Calculated properties

Compound; Space group; Theory; Bulk modulus B [GPa]
Hf3CuC; Cmcm, orthorhombic; DFT (PBEsol); 159